DFT results

PBEsol run on tetragonal PtZrHf2 (#123) finished: mean ρ_0 × λ over crystal directions = 11.91 10⁻¹⁶ Ω m², product of resistivity and electron mean free path in the ab plane = 10.69 10⁻¹⁶ Ω m², c-axis resistivity–mean free path product = 15.44 10⁻¹⁶ Ω m², Poisson's ratio ν_H in the Hill approximation = 0.309, longitudinal sound speed in the polycrystalline material = 4.003 km s⁻¹, transverse wave speed c_T in a polycrystalline solid = 2.103 km s⁻¹
PBEsol run on rhombohedral Pd3Cd2Si (#166) finished: density of electronic states g(E) within roughly 0.4 eV on either side of the Fermi level = 0.289 states/eV per atom, frequency of the highest optical mode at Γ in the computed cell = 419.1 cm-1
PBEsol run on rhombohedral Cs3PS3 (#160) finished: atomic volume = 32.6 Å³/atom
MACE-MPA-0 (machine-learned potential) run on tetragonal Pd3Nb2Ta (#123) finished: atomic volume = 16.3 Å³/atom